First-principles data

crystal & space group & case & theory & result & lab value \\
\hline
(110)-oriented zinc-blende SiSn surface & - & 10.6 Å film, hydrogen-capped & GGA-PBEsol & surface formation energy with respect to the bulk and H2 molecules 0.317 J/m² & - \\
(11-20)-oriented Zn2PI surface & P3m1, #156 & 8.1 Å film & HSE06@PBE & VBM depth below vacuum 5.94 eV & - \\
AlGa2N3 & Imm2 & (100) surface, 6.3 Å film & GGA-PBEsol & γ_surf 2.09 J/m² & - \\
(10-10)-oriented ZrN surface & P6_3/mmc, #194 & 8.2 Å film & WC & work function Φ 3.38 eV & ZrN (Fm-3m): work function = 3.9 eV \\